SrZnGaAl2 (space group Imm2) | r2SCAN | L* value: 80 | a* (CIELAB colour): -1 | yellowness (b*): 1 | C* (CIELAB color): 2
ScMoAl₂ (space group Immm) | r2SCAN | D(EF): 0.30 per eV per atom
V₄Ga₂N (space group I4₁/amd) | r2SCAN | D(EF): 0.45 per eV per atom
C₁₂H₁₀MnN₂O₆ (space group C2/c) | r²SCAN+rVV10 | C44: 7.9 GPa | C55: 7.9 GPa | C66: 13.3 GPa | C15: 2.5 GPa | C25: 5.7 GPa | C35: 1.7 GPa